crystal	case	functional	remark	shortest interfacial W-F bond, adsorbate W to substrate F [Å]	largest change in W-N bond length on adsorption [Å]	largest change in C-N bond length on adsorption [Å]
W(NtBu)2(NMe2)2 adsorbed on fluorinated rutile TiO2(110), with 5.2 terminal F and 5.2 bridging F per nm²	coverage 0.65 per nm², intact	r²SCAN+rVV10	the gap nearly closes, so it's sensitive to the cell and method; the surface is metastable, as it has a lower form	2.21	0.171	-0.011